{"compound": "amorphous La2O3 network", "system": "reaction La-O + CH3OH → La-OCH3 + H-O of one molecule with one La-O bond, for a single typical 2.48 Å bond, target La 7-fold coordinated by O, leaving O 4-fold by La at 93°, 98° and 103° to the bond", "method": "PBE0-D3(BJ) on r2SCAN+rVV10 geometries", "remark": "a learned potential made the glass; the molecule falls apart with no barrier; the attacked bond doesn't fully break", "calculated band gap E_g of the simulation cell (Γ point, product) [eV]": 5.33}
{"compound": "the gas-phase protolysis Mo(CH2CHCH2)4 + HCOOH → Mo(CH2CHCH2)3(HCOO) + CH3CHCH2", "method": "ωB97X-D3(BJ)", "r(Mo–O) for the bond formed in the first product [Å]": 2.21, "Mo-O Mayer BO (bond formed, product 1)": 1.03, "net atomic charge of Mo in the first product by Hirshfeld partitioning [e]": 0.55, "length of the newly formed H–C bond in the second product [Å]": 1.10, "MBO of the newly formed H–C bond in product 2": 0.96}
{"compound": "zincblende CdTe", "system": "Na atom occupying a Cd lattice site adjacent to a vacant Te site, charge -1, atom: Na with 3 Te at 3.04 to 3.07 Å and 2 Cd at 3.53 Å, part of the defect", "method": "PBEsol ΔSCF on r2SCAN geometries", "remark": "such values missed their lab check, which had only other elements", "ΔE_B(Na 1s) relative to Na_Cd (q = -1) [eV]": 0.88}
{"compound": "heavily doped GaP (F-43m) with 3.12% substitution of P by O ([O] = 7.7×10²⁰ cm⁻³)", "system": "periodically doped with neutral impurities, r2SCAN cell parameters from before doping, excluding SOC", "method": "TASK on r2SCAN geometries", "remark": "not checked against measurements", "energy of the L-point electron valley measured from the conduction-band edge, without doping [eV]": 0.232, "E_c(Γ) − E_CBM in the undoped host [eV]": 0.797}
{"compound": "gas-phase abstraction Pt(CH3COCHCOCH3)2 + Cl → Pt(CH3C(O)CHC(CH2)O)(CH3COCHCOCH3) + HCl", "system": "acac: acetylacetonate", "method": "ωB97M-V//ωB97X-D3(BJ)", "Eckart tunneling correction factor for the highest transition state at 100 °C": 1, "Eckart tunneling correction factor for the highest transition state at 200 °C": 1, "Eckart tunneling correction factor for the highest transition state at 300 °C": 1, "Eckart tunneling correction factor for the highest transition state at 400 °C": 1}
{"compound": "transition state in the aqueous cleavage of the Ge-Ge bond of GeH2(GeH3)-GeH3 (a cluster model of germanium) by water", "system": "no further explicit waters, etchant at 1 mol/L, direct path with no adduct; at this point: Ge-O forms, Ge-Ge breaks and H transfer", "method": "B3LYP-D4/C-PCM", "internuclear distance of the scissile Ge–Ge bond to the leaving group [Å]": 3.090, "magnitude of the imaginary frequency ν‡ [cm⁻¹]": 186, "Ge-O distance (forming bond) [Å]": 2.060, "angle of the bond being formed to the leaving-group bond [deg]": 74}
{"compound": "a-SiO2 (normal density, bond-switching model)", "system": "one Cl2 molecule, at one cell's bottleneck, in a ring of 8 Si and 8 O atoms, centred 2.41 Å from the nearest atom of the undisturbed glass, closest contact Cl to O 2.65 Å", "method": "transition-state theory on r2SCAN+rVV10", "remark": "not checked against measurements; the glass is a bond-switching model; may hold only below about 10^4 Pa; uncertain by an order of magnitude or more; a real film may be far more permeable", "decimal logarithm of the permeability P (mol m⁻¹ s⁻¹ Pa⁻¹) of that simulation cell in the dilute-gas limit at 25 °C": -44.1}
{"compound": "iPrOH adsorbed on Si(100)-(2×1), with one F on each dimer atom", "system": "not dissociated, surface concentration 0.85E14 cm-2", "method": "r2SCAN+rVV10", "remark": "not checked against measurements", "adsorption energy (negative if bound) [eV]": -0.67}
{"compound": "polar orthorhombic (Pca21) Hf0.75Zr0.25O2 with Sr on 6.25% of the cation sites and compensating vacancies on 3.12% of the O sites", "system": "stress-free, one SQS (Hf23Zr7Sr2O62), homogeneous switching, polar layers become spacers and spacers become polar", "method": "LDA", "remark": "the same calculation in r2SCAN+rVV10 missed its lab check; real films switch at far lower fields", "intrinsic coercive field from the maximum slope of the switching path, forward [MV/cm]": 7.7, "intrinsic E_c from the steepest slope of the path (backward) [MV/cm]": 1.9}
{"compound": "hydroxyl-covered monoclinic HfO2(001) with a bridging OH density of 7.6 × 10¹⁴ cm⁻²", "system": "surface Hf atom (bonded to 6 O, and to F of the adsorbate; 1.0 Å below the adsorbate-free surface's top heavy atom) beside reacted HF (split into F (on Hf) and H (on O)), at a coverage of 0.95/nm²", "method": "r2SCAN on r2SCAN+rVV10 geometries", "remark": "other products may be lower", "initial-state Bader charge of Hf (no core hole) [e]": 2.70, "final-state partial charge on Hf from Bader analysis, including the charge of the core hole [e]": 2.87}
{"compound": "the aqueous cleavage of the Si-Si bond of SiH-Si at a corner of a ten-atom cage cut from silicon and capped with H, as on a (111) face (a cluster model of silicon) by water (helped by H3PO4)", "system": "3 further explicit waters, etchant at 1 mol/L, associative path", "method": "r2SCAN-D4/SMD//B3LYP-D4", "remark": "this method missed its lab check", "relative Gibbs energy of the pre-reactive complex (25 °C, separated reactants as zero) [kJ mol⁻¹]": 30.7, "Gibbs free energy of the first transition state (Si-O bond formation and H transfer) relative to the separated reactants at 25 °C [kJ mol⁻¹]": 160.3, "relative free energy ΔG of the adduct IM1 at 25 °C (separated reactants taken as zero) [kJ mol⁻¹]": 135.7, "G(INT2) − G(separated reactants) at 25 °C (bond broken, new group on the center) [kJ mol⁻¹]": 127.8, "ΔG_PC relative to isolated reactants (T = 25 °C) [kJ mol⁻¹]": -2.9}
{"compound": "amorphous In-Ga oxide (In:Ga = 1:2)", "system": "Ga atom (bonded to 4 O; 3.00 Å from the defect) at interstitial H (charge +1; as a hydroxyl; nearest metals Ga at 2.3 Å, Ga at 2.7 Å, In at 2.7 Å, Ga at 2.8 Å and Ga at 2.9 Å)", "method": "HSE06 on r2SCAN geometries", "remark": "such values missed their lab check; a learned potential made the glass; includes a lasting rearrangement of the glass", "⁷¹Ga QCC (C_Q) [MHz]": 8.0}